r2SCAN run on amorphous InGaZnO4 quenched at 270 K/ps, In atom (bonded to 5 O; to 6 O without the defect; 2.36 Å from the defect) at an O vacancy (charge 0; the missing O was bonded to 1 In, 1 Ga and 1 Zn; nearest metals Zn at 1.3 Å, Ga at 2.0 Å, In at 2.4 Å, Ga at 3.2 Å and Ga at 3.5 Å) (remark: not checked against measurements; a learned potential made the glass; with the core hole its sign may differ) finished: initial-state In 1s binding-energy shift (relative to its element's mean in the defect-free film) = 0.27 eV, initial-state In 1s binding-energy shift (relative to the same atom without the defect) = 0.45 eV